crystal & space group & functional & remark & piezoelectric modulus d$_{15}$ [pC/N] & piezoelectric modulus d$_{22}$ [pC/N] & piezoelectric modulus d$_{31}$ [pC/N] & piezoelectric modulus d$_{33}$ [pC/N] \\
\hline
Cu3NbTeSe3 & R3m & r²SCAN & signs depend on the cell's orientation & -2.7 & -2.4 & -1.9 & 2.3 \\